Computed values

Within HSE06@PBE, ordered GeS0.2Te0.8 [Cm] (+1.2% biaxial strain parallel to (001)) is found to have a calculated E_gap of 0.68 eV. Within r2SCAN+rVV10, CoSnH3 [Cmcm] is found to have a calculated E_gap of 0.00 eV.